DFT results

We ran MACE-MPA-0 (machine-learned potential) on Co2NiCu3 (P-3m1) and found that its shear modulus (Hill average) is 65.31 GPa, its Young's modulus (Hill average) is 172.0 GPa, its elastic constant C11 is 281.1 GPa, its elastic constant C12 is 117.7 GPa, its elastic constant C13 is 80.44 GPa and its elastic constant C33 is 289.2 GPa. We ran r²SCAN on orthorhombic Fe₂Pt₃Pd₃ (No. 65) (at 20 gigapascals) and found that its density of states within about 0.2 eV of the Fermi level is 0.651 states/eV per atom, its spin polarisation near the Fermi level is -38.60 % and its largest spin moment on one atom is 3.449 μB. We ran GGA-PBE on hexagonal Fe₇Si₄ (No. 187) (at the lattice parameters of Fe₇Ge₄) and found that its mean distance to the nearest neighbour is 2.381 Å and its mean distance from the Si site to its first shell of neighbours is 2.557 Å. When trigonal SrAl₂Si₂ (No. 164) (under biaxial strain of -3% in the (0001) plane) is calculated with PBE+D3(BJ), the density of states within about 0.2 eV of the Fermi level is 0.108 states/eV per atom.